the aqueous cleavage of the Ge-Si bond of Ge(SiH3)(OH)2-SiH3 (a cluster model of SiGe) by F⁻, 3 further explicit waters, etchant at 1 mol/L, associative path; LC-ωPBE-D3(BJ)/SMD//B3LYP-D4 (remark: this method missed its lab check); Gibbs free energy of association of the separated reactants into the reactant complex at 25 °C: 29.6 kJ/mol; ΔG_TS1 relative to the sum of the isolated reactants (Ge–F bond making, T = 25 °C): 51.7 kJ/mol; G_rel of the 1st intermediate (adduct, T = 25 °C, referenced to separated reactants): 45.9 kJ/mol; Gibbs free energy of TS2 (Ge–Si bond cleavage) relative to the separated reactants at 25 °C: 141.6 kJ/mol; relative free energy of the bond-cleaved second intermediate bearing a new group on its center (25 °C, sum of isolated reactants set to zero): 137.8 kJ/mol; Gibbs free energy of TS3 (H transfer) relative to the separated reactants at 25 °C: 140.6 kJ/mol
the aqueous cleavage of the Si-Si bond of Si(OH)3-SiH3 (a cluster model of silicon) by F⁻, 6 further explicit waters, etchant at 1 mol/L, associative path; ωB97M-V/C-PCM//B3LYP-D4 (remark: this method missed its lab check); Gibbs free energy of association of the separated reactants into the reactant complex at 25 °C: -3.8 kJ/mol; ΔG_TS1 relative to the sum of the isolated reactants (Si–F bond making, T = 25 °C): 29.9 kJ/mol; G_rel of the 1st intermediate (adduct, T = 25 °C, referenced to separated reactants): 15.7 kJ/mol; relative Gibbs energy of TS2 (Si-Si cleavage, 25 °C, separated reactants = 0): 35.8 kJ/mol; relative free energy of the bond-cleaved second intermediate bearing a new group on its center (25 °C, sum of isolated reactants set to zero): 5.4 kJ/mol; Gibbs free energy of TS3 (H transfer) relative to the separated reactants at 25 °C: 6.7 kJ/mol
aqueous-phase Ti–O bond scission by HF + H3O⁺ in the TiO2 model cluster Ti(OH)2F-OTi(OH)3, via initial addition of the incoming ligand to the metal, 1 M etchant as a preformed complex, 3 added explicit waters; PBE0-D3(BJ)/SMD//B3LYP-D4 (remark: this method missed its lab check; includes the metal's uptake of water; the metal may hold too few waters; forms with a further bridge, which can be much lower, were left out); Gibbs free energy of association of the separated reactants into the reactant complex at 25 °C: -3.1 kJ/mol; Gibbs free energy of the first intermediate (bond intact, new non-water ligand on the metal) relative to the separated reactants at 25 °C: -57.4 kJ/mol; relative Gibbs energy of TS2 (hydrogen transfer, 25 °C, separated reactants as zero): -23.6 kJ/mol; G(INT2) − G(separated reactants) at 25 °C (bond intact, new non-aqua ligand on the metal): -31.0 kJ/mol; Gibbs free energy of TS3 (Ti-O bond cleavage) relative to the separated reactants at 25 °C: -1.8 kJ/mol; product-complex free energy at 25 °C, referenced to the free reactants: -20.4 kJ/mol
aqueous cleavage of the Si-O bond of Si(OH)2-O in the ring Si(OH)2O(Si(OH)2O)3 (a cluster model of SiO2) by F⁻, 3 extra explicit H2O, [etchant] = 1 M, associative pathway; PBE0-D3(BJ)/SMD//B3LYP-D4 (remark: this method missed its lab check); Gibbs free energy of association of the separated reactants into the reactant complex at 25 °C: -24.0 kJ/mol; ΔG_TS1 relative to the sum of the isolated reactants (Si–F bond making, T = 25 °C): 18.8 kJ/mol; relative Gibbs energy of the intermediate adduct (25 °C, separated reactants taken as zero): 0.3 kJ/mol; Gibbs free energy of TS2 (Si–O bond cleavage) relative to the separated reactants at 25 °C: 34.2 kJ/mol; product-complex free energy at 25 °C, referenced to the free reactants: -4.2 kJ/mol
the aqueous cleavage of the Al-Sb bond of Al(OH)2(H2O)-SbH2 (a cluster model of AlSb) by HF, 3 further explicit waters, etchant at 1 mol/L, a path on which the metal first binds the new group; ωB97M-V/C-PCM//B3LYP-D4 (remark: this method missed its lab check; includes the metal's uptake of water; the metal may hold too few waters); Gibbs free energy of association of the separated reactants into the reactant complex at 25 °C: -20.5 kJ/mol; ΔG‡(TS1) vs. separated reactants (Al–F formation + H transfer, 25 °C): 21.4 kJ/mol; Gibbs free energy of the first intermediate (bond intact, new non-water ligand on the metal) relative to the separated reactants at 25 °C: -52.3 kJ/mol; Gibbs free energy of TS2 (Al–Sb bond cleavage) relative to the separated reactants at 25 °C: -23.8 kJ/mol; Gibbs energy of the second intermediate relative to the separated reactants (with the bond broken and a new group other than water on the metal, 25 °C): -34.0 kJ/mol; Gibbs free energy of TS3 (H transfer) relative to the separated reactants at 25 °C: -29.4 kJ/mol
aqueous Si–Si hydrolysis of the silicon model cluster Si(OH)3–SiH3, microsolvated by 6 additional waters, in pure water, associative channel; ωB97M-V/SMD//B3LYP-D4 (remark: this method missed its lab check); Gibbs free energy of association of the separated reactants into the reactant complex at 25 °C: 10.4 kJ/mol; relative Gibbs energy of the intermediate adduct (25 °C, separated reactants taken as zero): 80.4 kJ/mol; G(TS2) − G(separated reactants) for Si–Si cleavage with H transfer at 25 °C: 90.9 kJ/mol; product-complex free energy at 25 °C, referenced to the free reactants: -106.7 kJ/mol
aqueous-phase Ge–O bond scission by HF + H3O⁺ in the GeO2 model cluster Ge(OH)3-OGe(OH)3, associative route in 1 M pre-associated etchant with 3 extra explicit solvent waters; ωB97M-V/SMD//B3LYP-D4 (remark: this method missed its lab check); Gibbs free energy of association of the separated reactants into the reactant complex at 25 °C: 21.4 kJ/mol; ΔG_TS1 relative to the sum of the isolated reactants (Ge–F bond making, T = 25 °C): 32.9 kJ/mol; G_rel of the 1st intermediate (adduct, T = 25 °C, referenced to separated reactants): 17.8 kJ/mol; ΔG of the second intermediate vs. separated reactants (adduct, 25 °C): 6.6 kJ/mol; Gibbs free energy of TS3 (Ge-O bond cleavage) relative to the separated reactants at 25 °C: 20.8 kJ/mol; product-complex free energy at 25 °C, referenced to the free reactants: 18.4 kJ/mol
cleavage of the Si-N bond in SiH(OH)2-NHSiH3 (a Si3N4 model cluster) by aqueous F⁻, 3 extra explicit H2O, [etchant] = 1 M, associative pathway; ωB97M-V/C-PCM//B3LYP-D4 (remark: this method missed its lab check); Gibbs free energy of association of the separated reactants into the reactant complex at 25 °C: 15.0 kJ/mol; ΔG_TS1 relative to the sum of the isolated reactants (Si–F bond making, T = 25 °C): 32.4 kJ/mol; G_rel of the 1st intermediate (adduct, T = 25 °C, referenced to separated reactants): 23.1 kJ/mol; relative Gibbs energy of TS2 (hydrogen transfer, 25 °C, separated reactants as zero): 58.5 kJ/mol; ΔG of the second intermediate vs. separated reactants (adduct, 25 °C): 47.3 kJ/mol; product-complex free energy at 25 °C, referenced to the free reactants: -2.8 kJ/mol